Calculated properties

* silicon, Si self-interstitial next to substitutional B (Si_i–B_Si), total magnetization (μB): 1 for q = 0, 0 for q = -1: r²SCAN + one-dimensional multiphonon theory with HSE06 coupling (remark: one charge is never the lowest (negative U); from an extrapolated curve; other routes probably dominate; such values missed their lab check badly, and real capture can be far faster) hole capture cross section by direct multiphonon emission at 300 K for the defect in charge state -1 1.2e-16 cm²
* 4H-silicon carbide, Si vacancy defect next to a B-for-C substitution (Vac_Si–B_C), hk configuration, Si(h) and C(k) sites, total magnetic moment 2 μ_B for q = -1 and 1 μ_B for q = -2: DFT-r2SCAN (remark: the same atoms are lower as another defect) offset ΔQ of the potential energy curve minima for charge states -1 and -2 0.75 amu^½ Å, maximum ionic displacement between the -1 and -2 charge states 0.06 angstrom
* gaseous Ru(dmbd), name: (2,3-dimethylbutadiene)ruthenium: G0W0@ωB97X-D3(BJ)//ωB97X-D3(BJ) (remark: not checked against measurements) ionisation energy of occupied level 1, counted from the highest, degenerate levels grouped 6.2 eV, ionisation energy of occupied level 2, counted from the highest, degenerate levels grouped 7.0 eV, ionisation energy of occupied level 3, counted from the highest, degenerate levels grouped 8.3 eV, ionisation energy of occupied level 4, counted from the highest, degenerate levels grouped 9.1 eV, ionisation energy of occupied level 5, counted from the highest, degenerate levels grouped 10.1 eV, ionisation energy of occupied level 6, counted from the highest, degenerate levels grouped 12.0 eV
* an N dangling bond (backed by two Si and one Al) with added H near the interface of Si3N4 on the polar faces of Al0.25Ga0.75N, 1.1 Å into the amorphous Si3N4 from interface 1, the metal face, (0001), of Al0.25Ga0.75N against Si3N4: HISS (remark: one site in one model; a lower structure may be missing; not checked against measurements) binding energy relative to an isolated H atom with the Fermi level at midgap of Al0.25Ga0.75N (positive = bound) 3.80 eV, energy released on binding a free H atom with the Fermi level at the bottom of the Al0.25Ga0.75N conduction band 1.50 eV
* bilayer of GaSe-type Ga2SSe (S-Ga-Ga-Se from the bottom) midway between AbbA BaaB and AbbA CbbC stacking, stacking written from the bottom layer up, anion sites capitalized: optB86b-vdW (remark: not checked against measurements; sensitive to the choice of valence shells) energy vs. the AbbA BaaB stacking 12.83 meV per unit cell, vdW gap d_vdW (atomic plane to atomic plane) 3.288 angstrom
* bare Rh(111), C atom (bonded to 3 H and S) of intact adsorbed MeSH, coverage 1.01 per nm²: RPBE ΔSCF on r²SCAN+rVV10 geometries (remark: its lab check passed, but had no case like this; at best metastable, as a reacted form is lower) C 1s binding energy (referenced to the Fermi level, calibrated to one measured line) 284.95 eV
* polar orthorhombic (Pca21) HfO2 with Mg on 3.12% of the cation sites and Nb on 6.25% of the cation sites, stress-free, one quasi-random Hf29Nb2MgO64 cell, uniform polarization reversal through the tetragonal structure: r²SCAN+rVV10 volume per cation site (TS) 33.13 Å3, calculated E_g (at the transition state) 3.78 eV
* TaC (Fm-3m), Bi on Ta's site: DFT-r2SCAN q_Bader(Bi) 1.49 e, local magnetic moment on Bi 0 μ_B, relaxation volume 10.2 Å3, shortest Bi-C interatomic distance 2.33 angstrom